Calculated properties

amorphous Si3N4 bearing fluorine and NH in a rearranged geometry, one impact of a neutral 25 eV Ne atom, normal incidence aimed 1.77 Å from H and 1.30 Å from N, the first 0.7 Å above the top and the second at the top, slab at 0 K by r2SCAN molecular dynamics (remark: not checked against measurements; one trajectory, not a mean; a learned potential made the glass) -> reflected Ne kinetic energy 5.65 eV, final-to-initial energy ratio of scattered Ne 22.6 %, θf (scattered Ne, from normal) 44 deg, scattering angle θ of reflected neon (from the direction of incidence) 136 deg